Calculations on Mo(CO)6 adsorbed on a full inhibitor layer of N,N-dimethylaniline (bound by PhNMe2 → C8H10N* + ½ H2; 2.0 per nm²), less one molecule per cell, on bare Mo(110) slab (lateral cell area: 1.54 nm²) with r²SCAN+rVV10 (remark: the adsorbed molecule has taken so much charge that it has all but reacted) yield a nearest-neighbour distance from the molecule's C to surface Mo of 2.11 Å, a height of the precursor's Mo relative to the undisturbed layer's topmost non-H atom of -0.7 Å and a net QTAIM (Bader) charge of the adsorbed species of -3.52 e.